Simulation summary

Task: estimate the r²SCAN + SOC result for LaFe3(BO3)4 [R32].
Answer: MAE per unit volume -0.13 MJ/m³ and magnetic anisotropy energy (MAE) -0.055 meV per magnetic atom

Q: What does r²SCAN + SOC give for Li5MnO4 [P-1]?
A: The MAE per unit volume is 1.05 MJ/m³ and the magnetic anisotropy energy (MAE) is 0.56 meV per magnetic atom.